Calculated properties

We ran SevenNet-0 (machine-learned potential) on a neutral vacant oxygen site (Va_O) (site 2 of 2) in ordered ScGa0.5Al0.5O3 (No. 146) (40-atom supercell, elemental reference states) and found that its defect formation energy is 5.72 eV. We ran PET-OMAD-S (machine-learned potential) on a neutral vacant silicon site (Va_Si) in ordered NiGe0.5Si0.5 (No. 25) (32-atom supercell, elemental reference states) and found that its defect formation energy is 2.16 eV. When neutral interstitial copper (Cu_i) in chalcopyrite CuAlSe2 (No. 122) (32-atom supercell, elemental reference states) is calculated with SevenNet-l3i5 (machine-learned potential), the defect formation energy is 1.35 eV. We ran DFT (PBE) on a neutral vacant zinc site (Va_Zn) in cubic ZnS (Zn-rich limit, 32-atom supercell) and found that its defect formation energy is 4.10 eV. When a neutral interstitial hydrogen atom (H_i) in Ge3N4 (No. 220) (Ge-rich limit, 28-atom supercell) is calculated with rVV10 (remark: doubtful: it includes the strain energy of another functional's geometry), the defect formation energy is 1.38 eV. When neutral niobium on the tantalum site (Nb_Ta) in ordered Ta0.5Nb0.5C (No. 166) (28-atom supercell, elemental reference states) is calculated with PW91 (remark: doubtful: it includes the strain energy of another functional's geometry), the defect formation energy is 0.09 eV. We ran DFT (LDA) on a neutral vacant oxygen site (Va_O) (site 1 of 4) in ordered Cd0.25Zn0.75O (No. 156) (32-atom supercell, elemental reference states) (remark: doubtful: it includes the strain energy of another functional's geometry) and found that its defect formation energy is 4.81 eV. We ran rev-vdW-DF2 on a neutral vacant tungsten site (Va_W) in ordered W0.5Mo0.5S0.5Te1.5 (No. 156) (24-atom supercell, elemental reference states) and found that its defect formation energy is 3.02 eV. When a neutral Y-on-In antisite in YScInN3 (P3m1) (24-atom cell, from the pure elements) is calculated with PET-OMat-S (machine-learned potential), the defect formation energy is -3.93 eV. When a neutral interstitial boron atom (B_i) in VMo3N4 (No. 164) (32-atom supercell, elemental reference states) is calculated with PET-OMat-S (machine-learned potential), the defect formation energy is 4.00 eV. We ran DFT (PBEsol) on neutral nitrogen on the carbon site (N_C) in Zr3CN2 (No. 164) (36-atom supercell, elemental reference states) and found that its defect formation energy is -2.05 eV. We ran DFT (PBE) on a neutral Ca vacancy in SrCaCu2O4 (P4/mmm) (32-atom cell, from the pure elements) and found that its defect formation energy is 7.15 eV. When a neutral Ga vacancy in GaSnTe2 (P4/mmm) (32-atom cell, from the pure elements) is calculated with DFT (PBEsol) (remark: doubtful), the defect formation energy is 0.39 eV. We ran DFT (PBE) on a neutral Mg vacancy in perovskite KMgF3 (Pm-3m) (40-atom cell, from the pure elements) (remark: doubtful: it includes the strain energy of another functional's geometry) and found that its defect formation energy is 12.62 eV. When a neutral N interstitial in C15 TaV2 (Fd-3m) (24-atom cell, Ta-rich) is calculated with DFT (PBE), the defect formation energy is -1.69 eV. We ran DFT (LDA) on a neutral Al vacancy in B2 CoAl (Pm-3m) (32-atom cell, Al-rich) (remark: doubtful: it includes the strain energy of another functional's geometry) and found that its defect formation energy is 3.62 eV. When neutral silicon on the nickel site (Si_Ni) in CoNi3Si8 (No. 221) (24-atom supercell, elemental reference states) is calculated with DFT (PBEsol), the defect formation energy is 3.26 eV. We ran DFT (PBE) on a neutral vacant hafnium site (Va_Hf) in ordered Hf0.25Zr0.75N (No. 12) (32-atom supercell, elemental reference states) (remark: doubtful: it includes the strain energy of another functional's geometry) and found that its defect formation energy is 2.37 eV. When a neutral vacant osmium site (Va_Os) in orthorhombic OsB2 (B-rich limit, 24-atom supercell) is calculated with PET-OMAD-S (machine-learned potential), the defect formation energy is 2.40 eV. We ran DFT (PBE) on a neutral Ge vacancy (site 2 of 4) in Sn3Ge2 (Cm) (30-atom cell, Ge-rich) (remark: doubtful: it includes the strain energy of another functional's geometry) and found that its defect formation energy is 0.86 eV. When a neutral vacant chlorine site (Va_Cl) (site 1 of 3) in Tl5RbCl5Br (No. 47) (24-atom supercell, elemental reference states) is calculated with DFT (LDA) (remark: doubtful), the defect formation energy is 3.36 eV. We ran DFT (r2SCAN) on a neutral interstitial oxygen atom (O_i) in WCrSi4 (No. 12) (36-atom supercell, elemental reference states) (remark: doubtful: it includes the strain energy of another functional's geometry) and found that its defect formation energy is 1.67 eV. We ran MACE-MPA-0+D3(BJ) (machine-learned potential) on a neutral vacant oxygen site (Va_O) (site 6 of 8) in Mg3In2SiO8 (No. 1) (28-atom supercell, elemental reference states) and found that its defect formation energy is 5.44 eV. When a neutral vacant silicon site (Va_Si) (14-fold site) in ordered Hf0.5Ti0.5Si2 (No. 22) (36-atom supercell, elemental reference states) is calculated with DFT (PBEsol), the defect formation energy is 2.62 eV. When neutral aluminum on the gallium site (Al_Ga) in ordered Ga0.25Al0.75P0.5Sb0.5 (No. 115) (32-atom supercell, elemental reference states) is calculated with DFT (PBE), the defect formation energy is -0.02 eV. When a neutral Cd vacancy in fluorite CdF2 (Fm-3m) (24-atom cell, Cd-rich) is calculated with WC, the defect formation energy is 8.52 eV. When neutral interstitial titanium (Ti_i) in Ti3Ta3Al2C4 (No. 164) (48-atom supercell, elemental reference states) is calculated with DFT (PBE) (remark: doubtful: it includes the strain energy of another functional's geometry), the defect formation energy is 3.30 eV. We ran WC on a neutral Li interstitial in Ga3AlAs4 (Pm) (32-atom cell, from the pure elements) (remark: doubtful: it includes the strain energy of another functional's geometry) and found that its defect formation energy is 0.03 eV. We ran DFT (PBE) on a neutral vacant germanium site (Va_Ge) (next to 1 Ge and 3 Si) in ordered Ge0.375Si0.625 (No. 15) (Si-rich limit, 32-atom supercell) and found that its defect formation energy is 3.32 eV. When neutral magnesium on the gallium site (Mg_Ga) (next to 2 Ga, 6 In, 2 Lu and 2 Mg) in MgLuIn3Ga3 (No. 115) (32-atom supercell, elemental reference states) is calculated with PET-MAD-S 1.6 (machine-learned potential), the defect formation energy is -0.33 eV. When a neutral vacant germanium site (Va_Ge) (next to 1 Ge and 3 Sn) in ordered Sn0.5Ge0.5 (No. 164) (Ge-rich limit, 32-atom supercell) is calculated with SevenNet-0 (machine-learned potential), the defect formation energy is 0.73 eV. We ran DFT (PBEsol) on a neutral vacant magnesium site (Va_Mg) in MgHf (No. 166) (Hf-rich limit, 32-atom supercell) and found that its defect formation energy is 1.94 eV.